Calculated properties

Within DFT (LDA), the (11-20) face of trigonal AlBN$_{2}$ (P3m1) (8.6 Å thick film) is found to have an electron affinity of 2.72 eV.
tetragonal ordered W$_{0.5}$Mo$_{0.5}$O$_{3}$ (P4mm) was studied in WC, where its theoretical gap between filled and empty levels equals 0.025 eV.
Within DFT-PBEsol, the (100) face of orthorhombic WTiO$_{4}$ (Imm2) (8.0 Å thick film) is found to have a surface energy of 0.60 J/m².
The (10-10) face of rhombohedral Zr$_{2}$CN (R-3m) (5.7 Å thick film) was studied in DFT-PBE, where its surface energy equals 3.11 J/m².
Within PET-MAD-S 1.6 (machine-learned potential), a neutral vacant titanium site in orthorhombic ordered Zr$_{0.5}$Ti$_{0.5}$Si (Pmc2$_{1}$) (relative to the pure elements, supercell of 32 atoms) is found to have a defect formation energy of 3.22 eV.
TaTi7Si8 (Pmmm) was studied in DFT-PBE, where its density of states within about 0.4 eV of the Fermi level equals 0.581 states/eV per atom.
Within DFT-PBE, IrCu6Al (P4/mmm) is found to have a lattice constant a of 3.743 Å and a lattice constant c of 7.174 Å.
A tin-for-antimony substitution in orthorhombic Na$_{3}$Sb (Cmcm) (biaxial ε$_{∥}$ = -1.2% on (11-20), doping level 1/8) was studied in DFT-PBEsol, where its lattice constant a equals 5.363 Å, its lattice constant b equals 9.077 Å, its lattice constant c equals 9.317 Å, its mean distance from the doped site to its 11 nearest neighbours equals 3.284 Å and its change in volume per atom equals 0.293 %.
monoclinic NiFe (C2/m) was studied in DFT-r2SCAN, where its density of states within about 0.2 eV of the Fermi level equals 0.690 states/eV per atom, its mean Fermi velocity equals 3.775 10⁵ m/s, its spin polarisation near the Fermi level equals -61.81 % and its largest spin moment on one atom equals 2.863 μB. When Fe0.5Ni0.5 (alloy, Fm-3m) is measured, the ordered moment is 2.6 μB (for Fe, neutron diffraction and magnetometry).
An atomically thin sheet of monoclinic ordered SnS$_{0.5}$Se$_{1.5}$ (P2$_{1}$/m) (number of layers: 2) was studied in PBE+D3(BJ) (remark: doubtful), where its mean electron mass equals 0.33 electron masses.
tetragonal ordered PbZr$_{0.5}$Ti$_{0.5}$O$_{3}$ (P4mm) was studied in DFT-PBEsol, where its lattice constant a equals 3.994 Å and its lattice constant c equals 8.413 Å.
A slab model of the (010) surface of TiPtSi$_{2}$ (~13 Å thick, indexed on the ordered crystal's axes, outermost Pt replaced by Ni) was studied in DFT (LDA), where its work function equals 4.90 eV.
Within DFT-PBE, InSb (I-4m2) is found to have a lattice constant a of 4.741 Å, a lattice constant c of 6.521 Å, a density of 5.361 g/cm³, a mean distance to the nearest neighbour of 2.877 Å and a mean distance from Sb to its 4 nearest neighbours of 2.877 Å. In the lab, InSb (zinc blende, F-43m) shows a density of 5.789 g/cm³.
Within PET-OMat-S+D3(BJ) (machine-learned potential), a neutral C-on-Si antisite in TiSiC2 (P63mc) (32-atom cell, from the pure elements) is found to have a defect formation energy of 4.68 eV.
An atomically thin sheet of trigonal HfSeTe (P3m1) (1 monolayer) was studied in optB88-vdW (remark: doubtful: it includes the strain energy of another functional's geometry), where its energy of formation equals -1.07 eV per atom.
Within PBE+D3(BJ), a sheet of W2MoS6 (Cm) (2 layers) is found to have a cleavage energy of 0.57 J/m².